Computed values

Calculations on In2O3 (Ia-3) doped with manganese to 9.5×10²⁰ cm⁻³ (3.12% of the indium sites) (neutral impurity under periodic boundary conditions, site surrounded by 6 O, site-symmetry group 2, cell held at the undoped r2SCAN lattice, without spin-orbit coupling) with LAK on r2SCAN geometries (remark: not checked against measurements; another form is close in energy, and other methods may prefer it) yield a share of the conduction band edge on Mn of 0.9 % and a spin splitting of the conduction band edge (minority minus majority) of 0.003 eV.